Calculated properties

| Formula | Symmetry | Case | Theory | Remark | Result | measured |
|---|---|---|---|---|---|---|
| SrRh2B2N | I4/mmm, tetragonal | - | DFT-r2SCAN | - | ΔE_f -0.9 eV per atom | - |
| Cu4Al | Cmmm, orthorhombic | - | DFT-r2SCAN | - | N(E) within ~0.2 eV of E_F 0.308 states/eV per atom; intraband plasma frequency ω_p (isotropic average) 7.795 eV; ρ_0λ averaged over transport directions 8.356 10⁻¹⁶ Ω m² | - |
| MnP-type PdSi | Pnma | -1.2% biaxial strain in the (100) plane | DFT-HSE06 | - | theoretical bandgap energy 0.0 eV | unstrained PdSi (B31, Pnma): band gap 0 eV (a metal, no gap) |
| Zr2CuHg | P4/mmm, tetragonal | - | DFT-HSE06 | - | ΔE_f -0.1 eV per atom | - |
| scheelite-type YVO4 | - | - | DFT-r2SCAN | - | mean clamped-ion dielectric constant 4.598; mean long-wavelength refractive index 2.144; n_e − n_o -0.093 | YVO4 (I41/amd): refractive index 1.97 (at 800 nm), size of the birefringence 0.2268 (single crystal, at 589 nm, positive uniaxial) |
| CSi3 | Pmmn, orthorhombic | - | DFT (LDA) | - | volume per atom 14 Å3/atom | - |
| Rh3Al5 | P-6m2, hexagonal | - | DFT-HSE06 | doubtful | N(E) within ~0.2 eV of E_F 0.376 states/eV per atom | - |
| CaMnCoP2 | I-4m2, tetragonal | - | DFT-PBEsol | without LO-TO splitting | highest Γ-point phonon frequency 434 cm^-1 | - |
| La2AgSn3 | Cm, monoclinic | - | DFT-r2SCAN | - | N(E) within ~0.2 eV of E_F 0.540 states/eV per atom; intraband plasma frequency ω_p (isotropic average) 2.515 eV; ρ_0λ averaged over transport directions 31.89 10⁻¹⁶ Ω m² | - |
| Ba3SrO3 | R3m, rhombohedral | - | DFT-HSE06 | - | D_calc 4.295 g/cm^3; mean nearest-neighbour distance 2.480 Å; unit-cell parameter a 8.393 Å; cell length c 10.41 Å; avg. distance from Ba to its 3 NNs 2.562 Å; avg. distance from Sr to its 3 NNs 2.432 Å | - |
| NbSnS2Se2 | P-3m1 | +1.2% biaxial strain in the (0001) plane | r2SCAN+D3(BJ) | without LO-TO splitting | highest Γ-point phonon frequency 358 cm^-1 | - |
| NbSi | P2_13, cubic | - | WC | - | N(E) within ~0.2 eV of E_F 0.526 states/eV per atom | - |
| InGaS3 | Cmc2_1, orthorhombic | uniaxial strain ∥ [100]: -3% | DFT (LDA) | - | volume per atom 21 Å3/atom | - |
| HfRu2TiO8 | Cmm2, orthorhombic | - | DFT-r2SCAN | - | ΔE_f -2.3 eV per atom | - |
| MgZn5Te6 | P3m1 | - | PET-OMat-S (machine-learned potential) | without LO-TO splitting | highest Γ-point phonon frequency 276 cm^-1 | - |
| Al7InO12 | Pm, monoclinic | - | r2SCAN+rVV10 | - | electron band mass 0.41 mₑ | - |
| Ag2CuGeS4 | I-4, tetragonal | cell parameters taken from Ag2CuSiS4 | DFT-r2SCAN | - | ρ_ph(300 K) in the ab plane 94.49 μΩ-cm; e-ph resistivity at 300 K (I ∥ c) 115.5 μΩ-cm; dimensionless electron–phonon coupling λ_el-ph 0.487; electron mean free path at 300 K 3.024 nm | - |
| GaP | Cmc2_1, orthorhombic | - | PET-OMAD-S (machine-learned potential) | - | compression modulus 77 GPa | GaP (F-43m): bulk modulus 88.3 GPa |
| ZnCdHfO4 | Amm2, orthorhombic | - | DFT (LDA) | doubtful: it includes the strain energy of another functional's geometry | ΔE_f -2.4 eV per atom | - |
| delafossite CuGaO2 | R-3m | +1.6% uniaxial strain along [0001], other dimensions held | DFT-r2SCAN | - | E(ε) − E(0) 4.341 meV/atom; uniaxial stress (+ tensile, − compressive) 7.850 GPa | - |
| PdPtAgAl | I4/mmm, tetragonal | cell parameters taken from PdPtAgGa | r2SCAN+SOC | - | N(E) within ~0.2 eV of E_F 0.271 states/eV per atom | - |
| Sr2AgAs | R-3m, rhombohedral | - | DFT-HSE06 | - | theoretical bandgap energy 0.8 eV | - |
| WVSi2C4 | P3m1 | - | DFT-PBEsol | without LO-TO splitting | highest Γ-point phonon frequency 786 cm^-1 | - |
| HgHfCl6 | R-3, rhombohedral | - | DFT-PBEsol | - | volume per atom 25 Å3/atom | - |